## HfAuAl [No. 189]
MACE-MPA-0 (machine-learned potential) results
formation energy: -0.56 eV/atom

## Na2CdSiSe4 (1 0 0) [No. 121], 11.2 Å thick
DFT (PBEsol) results
ionization energy: 5.87 eV

## Y2Zn8InGa [No. 71]
DFT-LDA results
density of states within about 0.4 eV of the Fermi level: 0.348 states/eV per atom

## RbK3Na2As2 [P3m1], (11-20) surface, 8.0 Å film
DFT-LDA results
computed band gap: 0.00 eV

## HfTi2O [Cmmm], (100) surface, 6.9 Å film
HSEsol+SOC results
density of states within about 0.2 eV of the Fermi level: 0.499 states/eV per atom

## zinc metasilicate [No. 72], Sb replacing Si, on 1 of 8 sublattice sites
r2SCAN meta-GGA results
net spin moment of the cell: 1 μB
largest spin moment on one atom: 0.201 μB

## Cs2MgBr4 (1 0 0) [No. 139], 8.0 Å thick
r2SCAN meta-GGA results
surface energy: 0.19 J/m2

## WNi2, (110) film, about 11 Å thick ({111} on the underlying cubic axes), with Fe for the outermost Ni
r2SCAN meta-GGA results
net magnetic moment: 0.55 μB/atom